DFT results

Calculations on the reaction Cl* + H* → HCl(g) (recombinative desorption) at two top atoms that surface each other across a trough (Si-Cl and Ge-H) on H-covered Si(110) surface, apart from the reacting sites (1.25 nm² supercell) with r2SCAN+rVV10 (remark: not checked against measurements) yield an energy change of reaction, final state = separated products of 2.84 eV, a surface reaction energy excluding product desorption of 2.62 eV and a desorption energy E_des (gaseous product) of 0.22 eV.

Calculations on the isolated neutral Rh–Hg diatomic system (lowest-energy state found, ratio of the interatomic potential to the unscreened nuclear repulsion) with scalar-relativistic r2SCAN (remark: not checked against measurements) yield a ratio of the interatomic potential to the unscreened nuclear Coulomb repulsion at 1.5 Å of 0.000964, a ratio of the interatomic potential to the unscreened nuclear Coulomb repulsion at 1.6 Å of 0.000663, a ratio of the interatomic potential to the unscreened nuclear Coulomb repulsion at 1.8 Å of 0.000294, a ratio of the interatomic potential to the unscreened nuclear Coulomb repulsion at 2 Å of 0.000112, a ratio of the interatomic potential to the unscreened nuclear Coulomb repulsion at 2.2 Å of 2.07e-05 and a ratio of the interatomic potential to the unscreened nuclear Coulomb repulsion at 2.4 Å of -1.56e-05.

Calculations on a single Cu adatom on Si(110), with one H on each top Si atom (unreacted with the surface) with HSE06+D3(BJ)//r2SCAN+rVV10 (remark: the same calculation in r2SCAN+rVV10 missed its lab check) yield a single-atom adsorption strength relative to the gas-phase atom (higher = more strongly bound) of 1.29 eV.

Calculations on an O atom (bonded to 1 In, 1 Ga and 1 Zn; 2.70 Å from the defect) at an O vacancy holding one H (charge +1; as H on metal; the missing O was bonded to 2 Ga and 1 Zn; nearest metals Ga at 1.8 Å, Zn at 1.9 Å, Ga at 2.6 Å, Ga at 2.7 Å and Ga at 3.7 Å) in amorphous In-Ga-Zn oxide (In:Ga:Zn = 2:1:1) with DFT (r2SCAN) (remark: not checked against measurements; a learned potential made the glass; without the cell's charged background, about 0.2 eV higher per unit of positive charge; with the core hole its sign may differ) yield an initial-state contribution to the O 1s binding energy shift from the average over O atoms in the defect-free film of -0.03 eV and an initial-state O 1s core-level binding energy shift relative to the same atom in the defect-free structure of 0.00 eV.